First-principles data

| Crystal | Case | Functional | Remark | Quadrupole coupling C_Q of ⁷¹Ga [MHz] |
|---|---|---|---|---|
| low-density a-InGaZnO₄ model with ρ = 5.24 g·cm⁻³ | Ga atom (bonded to 4 O; 2.71 Å from the defect) at interstitial H (charge -1; as a hydroxyl; nearest metals Ga at 2.5 Å, Ga at 2.7 Å, In at 2.7 Å, Ga at 3.3 Å and Zn at 3.3 Å) | LAK on r2SCAN geometries | such values missed their lab check; a learned potential made the glass; metals trap two of the electrons, and in HSE06 such forms are almost never as stable as charge +1; includes a lasting rearrangement of the glass | 6.9 |